Calculated properties

Task: estimate the r2SCAN result for Si substituting for Mo at the Σ3 (111)[1-10] symmetric tilt grain boundary in bcc Mo (one Si per 0.17 nm² of grain boundary, 0 K tensile test along the boundary normal without Poisson contraction, 30-site bicrystal, smallest width 4.5 Å, boundary separation 14 Å, strain referenced to the pristine bicrystal length, tensile positive) (remark: not fully relaxed).
Answer: normal stress σ_n (ε = 12.75%) 18.1 GPa, normal stress σ_n (ε = 13.5%) 16.2 GPa and normal stress σ_n (ε = 15%) 18.4 GPa

Task: estimate the r2SCAN result for the Σ9 (114)[1-10] symmetric tilt grain boundary in bcc W (pulled along its normal at 0 K with the lateral lattice held, 34-site bicrystal 4.5 Å across at its narrowest with boundaries 13 Å apart, 520 eV cutoff, strain counted from the clean bicrystal's length, tension positive).
Answer: normal stress σ_n (ε = 0%) -0.1 GPa, normal stress σ_n (ε = 3%) 11.6 GPa, normal stress σ_n (ε = 6%) 21.3 GPa, normal stress σ_n (ε = 9%) 28.8 GPa, normal stress σ_n (ε = 12%) 33.5 GPa and normal stress σ_n (ε = 13.5%) 34.2 GPa

Task: estimate the PBEsol result for the Σ3 (111)[1-10] symmetric tilt grain boundary in fcc Cu (elongated normal to the grain boundary at 0 K with transverse dimensions constrained, 12-site bicrystal of least width 2.5 Å, boundaries separated by 12 Å, 450 eV plane-wave cutoff, strain based on the clean bicrystal's length, positive values tensile) (remark: not fully relaxed).
Answer: normal stress σ_n (ε = 20.25%) 14.9 GPa and normal stress σ_n (ε = 21%) 17.5 GPa